DFT results

Formula  Case  Method  Remark  Result
shorted metal-ferroelectric-metal structure of Pca2_1 HfO$_{2}$(001) with Rh(111) as top and bottom electrodes  8 cation monolayers, single-domain state, abrupt contacts to face-centred cubic Rh strained onto the film, P defined relative to centrosymmetric cubic fluorite  RPBE on r²SCAN+rVV10 geometries  the same calculation in r2SCAN+rVV10 missed its lab check; the electrode is strained by up to 5.8%; includes any change in the interface's bonding  change in the electron barrier on polarization switching (pointing away from the electrode minus toward it) -0.38 eV
wurtzite-type Al$_{0.67}$Sc$_{0.33}$N(0001) capacitor with Ti-terminated TiN(111) electrodes at zero bias  8 cation planes thick, ordered alloy with zigzag chains of the rarer cation, rock-salt TiN strained to fit the film, abrupt single-domain model, with 1 N added for each outermost cation at its top interface, at the bottom electrode  PBEsol on r²SCAN+rVV10 geometries  the same calculation in r2SCAN+rVV10 missed its lab check; the electrode is strained by up to 5.6%; an electrode reconstructed; includes any change in the interface's bonding  change in the electron barrier on polarization switching (pointing away from the electrode minus toward it) -0.86 eV
polar Pca2_1 HfO$_{2}$(001) slab between the Mo faces of two MoN(0001) electrodes shorted together  8-cation-layer monodomain film, abrupt interfaces, NiAs-type MoN electrodes strained to match, cubic fluorite as the polarization reference  PBEsol on r²SCAN+rVV10 geometries  the same calculation in r2SCAN+rVV10 missed its lab check; the electrode is strained by up to 5.7%; includes any change in the interface's bonding  change in the electron barrier on polarization switching (pointing away from the electrode minus toward it) -0.42 eV
short-circuited CoSi$_{2}$/o-Hf$_{0.5}$Zr$_{0.5}$O$_{2}$/CoSi$_{2}$ heterostructure (polar Pca2_1 phase, Si-terminated electrodes, all layers (001)-oriented)  cation-ordered alloy, 16 cation planes thick, fluorite-structured CoSi$_{2}$ coherently strained to the film, sharp interfaces, no domain walls, polarization with respect to cubic fluorite  r²SCAN+rVV10  this method missed its lab check; the electrode is strained by up to 5.1%; includes any change in the interface's bonding  change in the electron barrier on polarization switching (pointing away from the electrode minus toward it) 0.03 eV; change in the electron barrier on polarization switching (pointing away from the electrode minus toward it, scaled to a thick film) 0.03 eV; effective screening length 0.003 Å
short-circuited metal-insulator-metal stack (metal: Ir(111), insulator: wurtzite Al$_{0.67}$Sc$_{0.33}$N(0001))  8 cation layers, ordered zigzag chains of the minority cation, mismatch taken up by straining the fcc Ir, abrupt interfaces, no domain walls  TASK on r²SCAN+rVV10 geometries  the same calculation in r2SCAN+rVV10 missed its lab check; includes any change in the interface's bonding  change in the electron barrier on polarization switching (pointing away from the electrode minus toward it) -0.46 eV
a shorted capacitor of polar (Pca21) Hf0.5Zr0.5O2 (001) between Mo(110) electrodes  8 cation planes thick, ordered alloy, bcc Mo strained to fit the film, abrupt single-domain model, polarization counted from cubic fluorite, with 1/2 O added for each outermost cation at its top interface, at the bottom electrode  RPBE on r²SCAN+rVV10 geometries  the same calculation in r2SCAN+rVV10 missed its lab check; includes any change in the interface's bonding  change in the electron barrier on polarization switching (pointing away from the electrode minus toward it) 0.19 eV
polar Pca2_1 Hf$_{0.5}$Zr$_{0.5}$O$_{2}$(001) slab between the Ti faces of two TiN(111) electrodes shorted together  8 cation planes thick, ordered alloy, rock-salt TiN strained to fit the film, abrupt single-domain model, polarization counted from cubic fluorite, with 1 O added for each outermost cation at its top interface, at the bottom electrode  TASK on r²SCAN+rVV10 geometries  the same calculation in r2SCAN+rVV10 missed its lab check; a band edge is near the Fermi level in r2SCAN+rVV10, so carriers may spill into the film; includes any change in the interface's bonding  change in the electron barrier on polarization switching (pointing away from the electrode minus toward it) 0.48 eV
a shorted capacitor of wurtzite Al0.75Sc0.25N (0001) between Hf(0001) electrodes  8 cation planes thick, ordered alloy with zigzag chains of the rarer cation, hcp Hf strained to fit the film, single domain  spin-polarized r²SCAN+rVV10 on geometries relaxed without spin  the same calculation in r2SCAN+rVV10 missed its lab check; an interface reacted; includes any change in the interface's bonding  change in the electron barrier on polarization switching (pointing away from the electrode minus toward it) -0.81 eV